Computed values

[r²SCAN] Mg2Ag [I4/mmm]: formation energy from the elements = -0.2 eV/atom
[r²SCAN+rVV10] AgCuCdSiTe4 [I-4]: formation energy from the elements = -0.2 eV/atom
[r²SCAN+rVV10] LiCr(PO₄)F [No. 2]: formation energy from the elements = -2.7 eV/atom
[r²SCAN] Y₃PtO [No. 63]: formation energy from the elements = -1.8 eV/atom
[r²SCAN] alpha-FeP4 [P21/c]: formation energy from the elements = -0.3 eV/atom
[r²SCANh] CaTa₂N₄ [No. 40]: formation energy from the elements = -1.4 eV/atom
[HSE] MgCdSi₂As₄ [No. 82]: formation energy from the elements = -0.3 eV/atom
[r²SCAN] ScTiAs [No. 139]: formation energy from the elements = -1.1 eV/atom
[HSE06+D3] PbSiO3 [R-3]: formation energy from the elements = -2.2 eV/atom [expt.: PbSiO3 (phase not stated): formation enthalpy = -1145.7 kJ/mol (298 K)]
[r²SCAN+D4] Pt₃Se₄ [No. 12]: formation energy from the elements = -0.2 eV/atom
[HSE] Ti₈O₁₃ [No. 148]: formation energy from the elements = -3.1 eV/atom
[r²SCAN] BeCdSi₂P₄ [No. 82]: formation energy from the elements = -0.3 eV/atom